First-principles data

Task: estimate the DFT (r2SCAN) result for ZrTi2Ga4 [I4/mmm] (r2SCAN lattice parameters and atomic positions).
Answer: Sharvin conductance per unit area through the (001) plane 0.743 ×10¹⁵ S/m², Sharvin conductance per unit area through the (100) plane 0.469 ×10¹⁵ S/m², Sharvin conductance per unit area through the (110) plane 0.444 ×10¹⁵ S/m², Sharvin conductance per unit area through the (101) plane 0.628 ×10¹⁵ S/m² and Sharvin conductance per unit area through the (111) plane 0.585 ×10¹⁵ S/m²